Compound  Space group  Case  Method  Result
AlLaCO  P6₃mc  -  evGW0@r²SCAN  computed bandgap 2.13 eV
Ni₂VTiSi₄  P4/mmm  -  HSE06  formation energy from the elements -0.47 eV per atom
TaTlK₂Se₄  I4̄2m  -1.2% biaxial strain in the (001) plane  r2SCAN  lowest Γ-point phonon frequency excluding acoustic modes (imaginary reported as negative) 38.71 cm⁻¹; average electronic part of the relative permittivity 5.021; mean long-wavelength refractive index 2.241; linear birefringence (e-ray index minus o-ray index) 0.349
Ti3Mo2  R-3m  +2% biaxial strain in the (0001) plane, other dimensions held  r²SCAN-L  density of states N(E) averaged over approximately EF ± 0.2 eV 1.303 states/eV per atom; total energy per atom referenced to zero strain 13.17 meV/atom; average in-plane stress (σxx + σyy)/2 (tensile > 0) 6.816 GPa